DFT results

Rh₂LaP₂ in I4/mmm, #139, (100) face, thickness t = 6.2 Å
functional: optB88-vdW
workfunction: 3.95 eV

Mo₅Ta₃ in I4/mmm, #139, (100) face, thickness t = 11.2 Å
functional: DFT (r2SCAN)
workfunction: 4.59 eV

Mn2ZnC in R-3m, (11-20) surface, 4.2 Å film
functional: DFT-PBEsol
workfunction: 4.19 eV

Au₂Ni in C2/m, #12, (001) face, thickness t = 20.1 Å
functional: DFT (LDA)
workfunction: 5.03 eV